Calculated properties

Hg₂Cd₂SeS₂Te (Pm), under uniaxial strain of -1% in the [010] direction by Stillinger-Weber (force field) -> lowest Γ-point phonon frequency excluding acoustic modes (imaginary reported as negative) 51.15 1/cm
AlMoB₄ (P6/mmm), under uniaxial strain of -0.8% in the [11̄00] direction by hybrid DFT (HSE06) -> lowest Γ-point phonon frequency excluding acoustic modes (imaginary reported as negative) 136.3 1/cm
CoMnLa₂Si₆ (Amm2), biaxial ε∥ = -1.5%, (001) plane by DFT (r2SCAN) -> lowest Γ-point phonon frequency excluding acoustic modes (imaginary reported as negative) 106.5 1/cm
manganese tungsten oxide (P1̄), at the lattice parameters of CuWO₄ by hybrid DFT (HSE06) -> lowest Γ-point phonon frequency excluding acoustic modes (imaginary reported as negative) 90.41 1/cm
In₂CoPd (Fm3̄m) by DFT (r2SCAN) -> lowest Γ-point phonon frequency excluding acoustic modes (imaginary reported as negative) 124.8 1/cm
NbTiPb₂O₆ (P4/mmm), +2% biaxial (001) strain at constant perpendicular cell length by DFT (r2SCAN) -> lowest Γ-point phonon frequency excluding acoustic modes (imaginary reported as negative) -67.83 1/cm
Cr2N (P63/mmc) by PET-MAD-S 1.6 (machine-learned potential) -> lowest Γ-point phonon frequency excluding acoustic modes (imaginary reported as negative) 134.0 1/cm
Ba2P2O7 (C2/m) by AM05 -> lowest Γ-point phonon frequency excluding acoustic modes (imaginary reported as negative) -73.54 1/cm